rev-vdW-DF2 predicts that the elementary step *SiI + *H → *HI + *Si on the Si-terminated (011) surface of IrSi (b < a < c setting) (remark: not checked against measurements; an adsorbate has partly split) has a reaction energy (each species adsorbed separately) of 1.19 eV.
DFT (LDA) predicts that polar orthorhombic ZrO2 whose cation sites are 6.25% La and 3.12% Ti, with 1.56% of the O sites vacant to compensate (stress-free, one quasi-random Zr29La2TiO63 cell, single domain, axis 1 the long one and 3 along the polarization as counted from fluorite) (remark: not checked against measurements) has a piezoelectric constant e33 of -1.85 C/m², a piezoelectric constant e31 of -1.01 C/m², a piezoelectric constant e32 of -1.75 C/m², a piezoelectric constant e15 of -0.15 C/m² and a piezoelectric constant e24 of 0.82 C/m².
optB88-vdW//rev-vdW-DF2 gives CH3 adsorbed on the (111) facet of NiSi2 with Si as the terminating layer (remark: the same calculation in rev-vdW-DF2 missed its lab check) an adsorption energy (negative if bound) of -2.69 eV and a formation energy (against CH4(g) and H2(g)) of -0.27 eV.
rev-vdW-DF2//r2SCAN+rVV10 gives HfCl4 adsorbed on a full inhibitor layer of acetylacetone (enol) (bound by Hacac → C5H7O2* + ½ H2; 2.7 per nm²) on bare W(110) slab (1.48 nm² cell) (remark: not checked against measurements) a molecular adsorption energy (negative if bound) of -0.32 eV.